Simulation summary

With DFT-r2SCAN, we obtain for Bi2InZr6 in P-62m an energy width ΔE of the hyperbolic window of 0.00 eV and an avg. Im ε_inter for λ from 800 to 2500 nm of 33.